Simulation summary

Task: estimate the r2SCAN+rVV10 result for LiTb2Bi4 [P-4m2].
Answer: density ρ 10.00 g/cm3, energy above the lowest-energy combination of other phases 112 meV per atom and N(E_F) 0.40 per eV per atom

Q: What does r2SCAN+U give for geikielite (magnesium titanate)?
A: The shear modulus of elasticity is 96 GPa and the modulus of elasticity in tension is 243 GPa.

Q: What does r2SCAN give for La4MgSi3O13 [P63]?
A: The formation enthalpy is -3.49 eV/atom.

Task: estimate the r2SCAN, with independent particles result for AlCrPt₆ [P4/mmm].
Answer: film extinction coefficient at 248 nm 2.30 and film n at 248 nm 1.42